First-principles data

PBE0-D3(BJ)/SMD//B3LYP-D4 run on aqueous-phase Si–O bond scission by HF + H₃O⁺ in the SiO₂ model cluster Si(OSiH₃)₃-OSiH₃, 1 M pre-complexed etchant, +3 explicit H2O, associative route (remark: this method missed its lab check) finished: activation free energy at 25 °C (largest rise from the reactants or any earlier minimum) = 82.4 kJ mol⁻¹, log₁₀(k_TST/s⁻¹) per bond (25 °C, [preassociated etchant] = 1 M) = -1.6
ωB97M-V/C-PCM//B3LYP-D4 run on aqueous reaction Si(CH₃)₃-CH₃ + H2O (Si–C cleavage, low-k organosilicate cluster model), in pure water, 3 extra waters treated explicitly, direct reaction without adduct formation, not the most favorable pathway found (remark: this method missed its lab check) finished: activation free energy at 25 °C (largest rise from the reactants or any earlier minimum) = 242.7 kJ mol⁻¹
ωB97M-V/C-PCM//B3LYP-D4 run on aqueous reaction of H₃PO₄ with Si(OH)₃-OB(OH)₂ (a model cluster for borosilicate glass) that breaks the Si–O bond, 3 additional explicit H₂O, etchant at 1 mol L⁻¹, associative reaction path (remark: this method missed its lab check) finished: activation free energy at 25 °C (largest rise from the reactants or any earlier minimum) = 56.3 kJ mol⁻¹, log10 of the Eyring rate constant per bond (s⁻¹) at 25 °C and 1 M etchant = 2.9
LC-ωPBE-D3(BJ)/SMD//B3LYP-D4 run on the aqueous oxidation of the Ge-H bond of GeF3-H by peracetic acid, 3 further explicit waters, etchant at 1 mol/L, multistep oxidation (remark: this method missed its lab check; ωB97M-V's barriers for Ge and SiGe are far above those from measured etch rates) finished: activation free energy at 25 °C (largest rise from the reactants or any earlier minimum) = 130.0 kJ mol⁻¹, log10 of the Eyring rate constant per bond (s⁻¹) at 25 °C and 1 M etchant = -10.0
PBE0-D3(BJ)/SMD//B3LYP-D4 run on the aqueous cleavage of the Si-H bond of Si(OSiH3)3-H (a cluster model of silicon's native oxide) by water (helped by ethylenediamine), 3 further explicit waters, etchant at 1 mol/L, associative path (remark: this method missed its lab check) finished: activation free energy at 25 °C (largest rise from the reactants or any earlier minimum) = 57.9 kJ mol⁻¹, log10 of the Eyring rate constant per bond (s⁻¹) at 25 °C and 1 M etchant = 2.7
r2SCAN-D4/SMD//B3LYP-D4 run on the aqueous cleavage of the Si-N bond of Si(NHSiH3)3-NH2 (a cluster model of silicon nitride) by HCl, 3 further explicit waters, etchant at 1 mol/L, its parts already together, associative path (remark: this method missed its lab check; ωB97M-V's Si-N barriers are far below those from measured etch rates) finished: activation free energy at 25 °C (largest rise from the reactants or any earlier minimum) = 62.0 kJ mol⁻¹, log₁₀(k_TST/s⁻¹) per bond (25 °C, [preassociated etchant] = 1 M) = 1.9
LC-ωPBE-D3(BJ)/SMD//B3LYP-D4 run on Si-N acid hydrolysis step in wet etching of H-rich nitride or polysilazane by aqueous H₃O⁺ (cluster model SiH₃-NHSiH₃), 3 additional explicit H₂O, etchant at 1 mol L⁻¹, alternative pathway (associative) rather than the lowest found (remark: this method missed its lab check; rough, as a constrained structure stands in for a saddle; ωB97M-V's Si-N barriers are far below those from measured etch rates) finished: activation free energy at 25 °C (largest rise from the reactants or any earlier minimum) = 38.0 kJ mol⁻¹
ωB97M-V/SMD//B3LYP-D4 run on oxidation of the Ge–Si bond in the SiGe cluster model Ge(SiH₃)(OH)₂-SiH₃ by H₂O₂ in aqueous solution, 1 further explicit water, etchant at 1 mol/L, multistep oxidation (remark: this method missed its lab check; ωB97M-V's barriers for Ge and SiGe are far above those from measured etch rates) finished: activation free energy at 25 °C (largest rise from the reactants or any earlier minimum) = 99.0 kJ mol⁻¹, log10 of the Eyring rate constant per bond (s⁻¹) at 25 °C and 1 M etchant = -4.6, log10 of the bimolecular Eyring rate constant per bond (L mol⁻¹ s⁻¹, 25 °C, dilute limit) = -4.6